Calculated properties

At the LAK on r2SCAN geometries level, an In atom (bonded to 5 O; 2.58 Å from the defect) at interstitial H (charge +1; as a hydroxyl; nearest metals In at 2.6 Å, In at 2.8 Å, In at 2.9 Å, In at 2.9 Å and In at 3.1 Å) in amorphous In-Zn-O with In:Zn = 5:1 (remark: such values missed their lab check, which had only other elements; a learned potential made the glass) shows a quadrupole coupling constant C_Q of ¹¹⁵In of 357 MHz.
According to HSE06 on r2SCAN geometries, an In atom (bonded to 5 O; 3.78 Å from the defect) at an O vacancy holding two H (charge 0; as two H on metals; the missing O was bonded to 1 In and 2 Ga; nearest metals Ga at 1.9 Å, Ga at 2.0 Å, In at 2.5 Å, In at 3.1 Å and In at 3.3 Å) in amorphous In-Ga-O with In:Ga = 2:1 (remark: such values missed their lab check, which had only other elements; a learned potential made the glass) has a quadrupole coupling constant C_Q of ¹¹⁵In of 315 MHz.
According to LAK on r2SCAN geometries, an In atom (bonded to 5 O; to 6 O without the defect; 2.83 Å from the defect) at interstitial H (charge +1; as a hydroxyl; nearest metals Zn at 2.4 Å, In at 2.6 Å, In at 2.8 Å, In at 2.9 Å and In at 3.0 Å) in amorphous In-Zn-O with In:Zn = 2:1 (remark: such values missed their lab check, which had only other elements; a learned potential made the glass; the structure isn't a minimum in HSE06) has a quadrupole coupling constant C_Q of ¹¹⁵In of -61 MHz.